First-principles data

At the HSE06 on r2SCAN geometries level, an O atom (neighbours Ga at 1.88 Å (which has 4 O), Zn at 2.09 Å (5 O), In at 2.21 Å (4 O), In at 2.36 Å (5 O); 3.15 Å from the defect) at an O vacancy (charge +1; the missing O was bonded to 2 In and 1 Zn; nearest metals In at 1.9 Å, In at 1.9 Å, Zn at 2.9 Å, Zn at 3.4 Å and Ga at 3.6 Å) in amorphous form of InGaZnO4 (remark: not checked against measurements; a learned potential made the glass; this form is never the stable one in HSE06) shows an isotropic ¹⁷O hyperfine constant a_iso of -78.0 MHz, a smallest-magnitude ¹⁷O A-tensor principal component of -61.0 MHz, an intermediate-magnitude principal component of the oxygen-17 hyperfine interaction of -61.0 MHz and a ¹⁷O hyperfine tensor eigenvalue of greatest magnitude of -113 MHz. According to HSE06 on r2SCAN geometries, an O atom (neighbours Zn at 2.05 Å (which has 5 O), In at 2.17 Å (4 O), In at 2.22 Å (4 O), In at 2.23 Å (5 O); 1.99 Å from the defect) at an O vacancy (charge +1; the missing O was bonded to 2 In and 1 Zn; nearest metals In at 1.6 Å, Zn at 2.1 Å, In at 2.5 Å, In at 2.6 Å and Zn at 2.7 Å) in non-crystalline In-Zn oxide of metal composition In:Zn = 5:1 (remark: not checked against measurements; a learned potential made the glass; it may ionize in a larger cell; this form is never the stable one in HSE06) has an isotropic ¹⁷O hyperfine constant a_iso of -96.0 MHz, a smallest-magnitude ¹⁷O A-tensor principal component of -78.0 MHz, an intermediate-magnitude principal component of the oxygen-17 hyperfine interaction of -80.0 MHz and a ¹⁷O hyperfine tensor eigenvalue of greatest magnitude of -130 MHz. According to LAK on r2SCAN geometries, an O atom (neighbours Zn at 2.00 Å (which has 4 O), Zn at 2.07 Å (4 O), In at 2.09 Å (5 O), In at 2.19 Å (6 O); 3.06 Å from the defect) at an O vacancy (charge +1; the missing O was bonded to 1 In, 1 Ga and 1 Zn; nearest metals In at 1.9 Å, Zn at 2.2 Å, Ga at 2.8 Å, Zn at 3.1 Å and Zn at 3.3 Å) in amorphous mixed oxide of indium, gallium and zinc in the atomic proportions 1:1:4 (remark: not checked against measurements; a learned potential made the glass; it may ionize in a larger cell; this form is never the stable one in HSE06) has an isotropic ¹⁷O hyperfine constant a_iso of -60.4 MHz, a smallest-magnitude ¹⁷O A-tensor principal component of -51.5 MHz, an intermediate-magnitude principal component of the oxygen-17 hyperfine interaction of -51.7 MHz and a ¹⁷O hyperfine tensor eigenvalue of greatest magnitude of -78.0 MHz. According to DFT-r2SCAN, an O atom (neighbours Ga at 1.96 Å (which has 4 O), Ga at 2.00 Å (5 O), Zn at 2.01 Å (4 O), In at 2.31 Å (6 O); 2.58 Å from the defect) at interstitial H (charge 0; as H on metal; nearest metals Zn at 1.9 Å, Zn at 1.9 Å, In at 2.8 Å, In at 3.0 Å and Ga at 3.2 Å) in amorphous mixed oxide of indium, gallium and zinc in the atomic proportions 2:3:1 (remark: a learned potential made the glass; this form is never the stable one in HSE06) has an isotropic ¹⁷O hyperfine constant a_iso of -28.4 MHz, a smallest-magnitude ¹⁷O A-tensor principal component of -13.9 MHz, an intermediate-magnitude principal component of the oxygen-17 hyperfine interaction of -14.2 MHz and a ¹⁷O hyperfine tensor eigenvalue of greatest magnitude of -57.2 MHz. At the DFT-r2SCAN level, an O atom (neighbours Ga at 1.82 Å (which has 3 O), Ga at 1.87 Å (5 O), Ga at 1.93 Å (5 O); 6.1 Å from the defect) at an O vacancy holding one H (charge 0; as H on metal; the missing O was bonded to 3 Ga; nearest metals Ga at 1.8 Å, Ga at 1.8 Å, Ga at 1.9 Å, Ga at 3.1 Å and Ga at 3.7 Å) in amorphous form of Ga2O3 (remark: not checked against measurements; a learned potential made the glass; this form is never the stable one in HSE06) shows an isotropic ¹⁷O hyperfine constant a_iso of -62.2 MHz, a smallest-magnitude ¹⁷O A-tensor principal component of -51.6 MHz, an intermediate-magnitude principal component of the oxygen-17 hyperfine interaction of -51.9 MHz and a ¹⁷O hyperfine tensor eigenvalue of greatest magnitude of -83.2 MHz. At the HSE06 on r2SCAN geometries level, an O atom (neighbours In at 2.04 Å (which has 3 O), In at 2.10 Å (5 O), In at 2.27 Å (5 O); 3.08 Å from the defect) at an O vacancy (charge +1; the missing O was bonded to 4 In; nearest metals In at 1.9 Å, In at 2.2 Å, In at 2.2 Å, In at 2.7 Å and In at 4.0 Å) in amorphous form of In2O3 (remark: not checked against measurements; a learned potential made the glass; it may ionize in a larger cell; this form is never the stable one in HSE06) shows an isotropic ¹⁷O hyperfine constant a_iso of -39.7 MHz, a smallest-magnitude ¹⁷O A-tensor principal component of -29.2 MHz, an intermediate-magnitude principal component of the oxygen-17 hyperfine interaction of -29.6 MHz and a ¹⁷O hyperfine tensor eigenvalue of greatest magnitude of -60.3 MHz. At the LAK on r2SCAN geometries level, an O atom (neighbours In at 2.17 Å (which has 5 O), In at 2.18 Å (6 O), In at 2.22 Å (5 O), In at 2.29 Å (6 O); 3.82 Å from the defect) at an O vacancy holding one H (charge 0; as H on metal; the missing O was bonded to 2 In and 1 Ga; nearest metals In at 1.9 Å, In at 2.0 Å, Ga at 2.7 Å, In at 3.4 Å and In at 3.6 Å) in non-crystalline In-Ga oxide of metal composition In:Ga = 2:1 (remark: not checked against measurements; a learned potential made the glass; it may ionize in a larger cell; this form is never the stable one in HSE06) shows an isotropic ¹⁷O hyperfine constant a_iso of -59.4 MHz, a smallest-magnitude ¹⁷O A-tensor principal component of -47.1 MHz, an intermediate-magnitude principal component of the oxygen-17 hyperfine interaction of -47.7 MHz and a ¹⁷O hyperfine tensor eigenvalue of greatest magnitude of -83.4 MHz. According to DFT-r2SCAN, an O atom (neighbours Zn at 1.91 Å (which has 3 O), Zn at 1.93 Å (3 O), Zn at 2.01 Å (3 O), Zn at 2.03 Å (4 O); 2.99 Å from the defect) at an O vacancy (charge +1; the missing O was bonded to 5 Zn; nearest metals Zn at 2.2 Å, Zn at 2.2 Å, Zn at 2.3 Å, Zn at 2.4 Å and Zn at 2.7 Å) in non-crystalline Ga-Zn oxide of metal composition Ga:Zn = 1:5 (remark: not checked against measurements; a learned potential made the glass; it may ionize in a larger cell; this form is never the stable one in HSE06) has an isotropic ¹⁷O hyperfine constant a_iso of -83.0 MHz, a smallest-magnitude ¹⁷O A-tensor principal component of -75.0 MHz, an intermediate-magnitude principal component of the oxygen-17 hyperfine interaction of -75.0 MHz and a ¹⁷O hyperfine tensor eigenvalue of greatest magnitude of -99.0 MHz. According to HSE06 on r2SCAN geometries, an O atom (neighbours Ga at 1.87 Å (which has 4 O), In at 2.14 Å (5 O), In at 2.14 Å (4 O); 2.34 Å from the defect) at an O vacancy (charge +1; the missing O was bonded to 2 In and 1 Ga; nearest metals Ga at 1.7 Å, In at 1.9 Å, In at 2.7 Å, Ga at 3.1 Å and Ga at 3.3 Å) in amorphous In-Ga oxide (In:Ga = 1:1) (remark: not checked against measurements; a learned potential made the glass; this form is never the stable one in HSE06) has an isotropic ¹⁷O hyperfine constant a_iso of -46.7 MHz, a smallest-magnitude ¹⁷O A-tensor principal component of -33.6 MHz, an intermediate-magnitude principal component of the oxygen-17 hyperfine interaction of -34.0 MHz and a ¹⁷O hyperfine tensor eigenvalue of greatest magnitude of -72.4 MHz. According to LAK on r2SCAN geometries, an O atom (neighbours In at 2.01 Å (which has 5 O), In at 2.05 Å (5 O), In at 2.25 Å (5 O); 2.59 Å from the defect) at an O vacancy (charge +1; the missing O was bonded to 3 In and 1 Ga; nearest metals Ga at 1.9 Å, In at 2.3 Å, In at 2.6 Å, In at 2.6 Å and Ga at 3.2 Å) in amorphous In-Ga-Zn oxide (In:Ga:Zn = 1:4:1) (remark: not checked against measurements; a learned potential made the glass; this form is never the stable one in HSE06) has an isotropic ¹⁷O hyperfine constant a_iso of -42.9 MHz, a smallest-magnitude ¹⁷O A-tensor principal component of -31.6 MHz, an intermediate-magnitude principal component of the oxygen-17 hyperfine interaction of -32.0 MHz and a ¹⁷O hyperfine tensor eigenvalue of greatest magnitude of -65.2 MHz. According to DFT-r2SCAN, an O atom (neighbours Ga at 2.02 Å (which has 6 O), In at 2.14 Å (4 O), In at 2.27 Å (5 O), In at 2.32 Å (4 O); 2.91 Å from the defect) at an O vacancy (charge +1; the missing O was bonded to 4 In; nearest metals In at 1.9 Å, In at 2.3 Å, In at 2.5 Å, In at 2.7 Å and In at 3.6 Å) in amorphous mixed oxide of indium, gallium and zinc in the atomic proportions 2:1:1 (remark: not checked against measurements; a learned potential made the glass; this form is never the stable one in HSE06) has an isotropic ¹⁷O hyperfine constant a_iso of -37.4 MHz, a smallest-magnitude ¹⁷O A-tensor principal component of -28.8 MHz, an intermediate-magnitude principal component of the oxygen-17 hyperfine interaction of -29.1 MHz and a ¹⁷O hyperfine tensor eigenvalue of greatest magnitude of -54.3 MHz. At the HSE06 on r2SCAN geometries level, an O atom (neighbours Ga at 1.86 Å (which has 4 O), Zn at 2.03 Å (4 O), Zn at 2.06 Å (4 O), Zn at 2.12 Å (4 O); 2.32 Å from the defect) at interstitial H (charge 0; as H on metal; nearest metals Zn at 1.8 Å, Zn at 1.8 Å, Zn at 2.1 Å, Zn at 2.4 Å and Ga at 3.0 Å) in amorphous mixed oxide of indium, gallium and zinc in the atomic proportions 1:3:6 (remark: a learned potential made the glass; the structure isn't a minimum in HSE06; this form is never the stable one in HSE06) shows an isotropic ¹⁷O hyperfine constant a_iso of -35.3 MHz, a smallest-magnitude ¹⁷O A-tensor principal component of -16.2 MHz, an intermediate-magnitude principal component of the oxygen-17 hyperfine interaction of -16.5 MHz and a ¹⁷O hyperfine tensor eigenvalue of greatest magnitude of -73.3 MHz. According to HSE06 on r2SCAN geometries, an O atom (neighbours Zn at 1.97 Å (which has 3 O), Zn at 2.03 Å (4 O), In at 2.17 Å (5 O), In at 2.43 Å (4 O); 3.01 Å from the defect) at an O vacancy (charge +1; the missing O was bonded to 1 In and 2 Zn; nearest metals Zn at 1.9 Å, In at 2.0 Å, Zn at 2.4 Å, Zn at 2.8 Å and In at 3.4 Å) in amorphous mixed oxide of indium, gallium and zinc in the atomic proportions 1:1:2 (remark: not checked against measurements; a learned potential made the glass; this form is never the stable one in HSE06) has an isotropic ¹⁷O hyperfine constant a_iso of -80.0 MHz, a smallest-magnitude ¹⁷O A-tensor principal component of -66.0 MHz, an intermediate-magnitude principal component of the oxygen-17 hyperfine interaction of -67.0 MHz and a ¹⁷O hyperfine tensor eigenvalue of greatest magnitude of -106 MHz. At the HSE06 on r2SCAN geometries level, an O atom (neighbours Ga at 1.86 Å (which has 3 O), Ga at 1.90 Å (4 O), In at 2.10 Å (5 O); 2.29 Å from the defect) at an O vacancy (charge +1; the missing O was bonded to 1 In, 1 Ga and 1 Zn; nearest metals Ga at 1.7 Å, Zn at 2.0 Å, In at 2.5 Å, Ga at 3.1 Å and In at 3.4 Å) in amorphous mixed oxide of indium, gallium and zinc in the atomic proportions 1:3:2 (remark: not checked against measurements; a learned potential made the glass; this form is never the stable one in HSE06) shows an isotropic ¹⁷O hyperfine constant a_iso of -64.5 MHz, a smallest-magnitude ¹⁷O A-tensor principal component of -55.5 MHz, an intermediate-magnitude principal component of the oxygen-17 hyperfine interaction of -56.1 MHz and a ¹⁷O hyperfine tensor eigenvalue of greatest magnitude of -82.0 MHz. According to HSE06 on r2SCAN geometries, an O atom (neighbours Ga at 1.81 Å (which has 4 O), Zn at 1.91 Å (4 O), Zn at 1.96 Å (5 O); 5.08 Å from the defect) at interstitial H (charge 0; as H on metal; nearest metals Zn at 1.7 Å, Zn at 1.8 Å, Zn at 2.1 Å, Ga at 3.3 Å and Ga at 3.5 Å) in amorphous Ga-Zn oxide (Ga:Zn = 2:1) (remark: a learned potential made the glass; this form is never the stable one in HSE06) has an isotropic ¹⁷O hyperfine constant a_iso of -18.0 MHz, a smallest-magnitude ¹⁷O A-tensor principal component of -5.0 MHz, an intermediate-magnitude principal component of the oxygen-17 hyperfine interaction of -5.4 MHz and a ¹⁷O hyperfine tensor eigenvalue of greatest magnitude of -43.7 MHz. According to HSE06 on r2SCAN geometries, an O atom (neighbours Ga at 1.80 Å (which has 4 O), Ga at 1.81 Å (3 O); 3.43 Å from the defect) at an O vacancy holding one H (charge 0; as H on metal; the missing O was bonded to 1 Ga and 3 Zn; nearest metals Zn at 1.7 Å, Zn at 2.0 Å, Ga at 2.2 Å, Zn at 2.7 Å and Ga at 3.3 Å) in amorphous Ga-Zn oxide (Ga:Zn = 1:1) (remark: not checked against measurements; a learned potential made the glass; this form is never the stable one in HSE06) has an isotropic ¹⁷O hyperfine constant a_iso of -29.8 MHz, a smallest-magnitude ¹⁷O A-tensor principal component of -9.7 MHz, an intermediate-magnitude principal component of the oxygen-17 hyperfine interaction of -10.9 MHz and a ¹⁷O hyperfine tensor eigenvalue of greatest magnitude of -68.9 MHz.